CH3CCH2 adsorbed on Co/Si-terminated CoSi(100) by rev-vdW-DF2 => nearest surface Co distance from adsorbate C 2.08 Å, nearest surface Si distance from adsorbate C 1.90 Å, d_max(C-H) within the adsorbate 1.10 Å, longest carbon-carbon bond length in the adsorbate 1.51 Å
CH3C(CH)OH adsorbed on Al/Co-terminated CoAl(110) by rev-vdW-DF2 => nearest surface Co distance from adsorbate C 1.95 Å, nearest surface Al distance from adsorbate C 2.19 Å, nearest surface Al distance from adsorbate O 2.00 Å, d_max(C-H) within the adsorbate 1.12 Å, longest carbon-carbon bond length in the adsorbate 1.50 Å, intramolecular C–O bond length of the adsorbed species 1.48 Å
CH₃C(O)CHC(CH₂)O adsorbed on the Co (0001) facet by rev-vdW-DF2 => nearest surface Co distance from adsorbate C 1.98 Å, nearest surface Co distance from adsorbate O 1.98 Å, longest carbon-carbon bond length in the adsorbate 1.50 Å, intramolecular C–O bond length of the adsorbed species 1.35 Å
Co/Si-terminated CoSi₂(110) with adsorbed cyclo-CH₂CH₂CHCHCH by rev-vdW-DF2 => nearest surface Co distance from adsorbate C 2.17 Å, nearest surface Si distance from adsorbate C 1.94 Å, longest carbon-carbon bond length in the adsorbate 1.55 Å